crystal & space group & case & theory & result \\
\hline
ScSe$_{3}$ & Cmcm & ε_[010] = -2.4%, uniaxial & r2SCAN+D3(BJ) & mean atomic volume 20.5 Å³/atom \\
Y$_{2}$HfN$_{2}$S$_{2}$ & I4/mmm & - & MACE-MPA-0 (machine-learned potential) & elastic stiffness constant C$_{44}$ 44.20 GPa; Voigt-Reuss-Hill Poisson ratio ν$_{VRH}$ 0.271; polycrystalline longitudinal sound velocity 5.995 km/s; shear sound speed (polycrystalline) 3.359 km/s; Debye temperature (elastic) 432.1 K \\
NbZr2C2 & Immm & - & r2SCAN & density 6.746 g/cm^3; nearest-neighbor distance averaged over all atoms 2.237 Å; cell parameter a 3.215 Å; b 4.772 Å; unit-cell edge length c 9.604 Å; Nb-site bond length averaged over the 4 nearest neighbours 2.240 Å \\
SnMoS$_{2}$Se$_{2}$ & Pm & external pressure of 8 GPa & r2SCAN+rVV10 & electronic density of states near the Fermi level (within about 0.2 eV) 0.429 states/eV per atom \\